## hexagonal Bi1 Cu3 Sn2 [P63/mmc], In on the Sn site, 1/12 substitution
SG4 results
DOS near EF (about ±0.4 eV): 0.387 states/eV per atom

## (11-20)-oriented rhombohedral Br2 Ca1 Hg1 surface [R-3m], 8.3 Å thick film
HISS results
theoretical band-gap energy: 3.4 eV

## (110)-oriented tetragonal Pd1 Ru1 Zr2 surface [P4/mmm], 6.8 Å thick film
GGA-PBEsol results
vacuum work function: 4.1 eV

## (100)-oriented tetragonal Al1 In8 surface [I4/mmm], 15.2 Å thick film
r²SCAN results
E_surf: 0.4 J/m2

## Heusler TiPd2Al [Fm-3m], Mo substituting for Ti, 1 in 8
BEEF-vdW results
energy of substitution: 2.1 eV

## (100)-oriented tetragonal Cl3 Cu1 Rb1 surface [I4/mcm], 3.5 Å thick film
r²SCAN results
vacuum work function: 6.1 eV

## (101)-oriented tetragonal Ni1 Si1 surface [P4/mmm], 10.1 Å thick film
DFT-LDA results
vacuum work function: 4.9 eV
lab value: Ni1 Si1 (Pnma): work function 4.84 eV (approximate value)

## tetragonal Nb4 Ru5 Zn1 [P4/mmm], neutral Nb antisite on the Ru site (next to 8 Nb and 6 Ru), cell size N_atoms = 40
r2SCAN+D3(BJ)-ATM results
DOS near EF (about ±0.4 eV): 0.785 states/eV per atom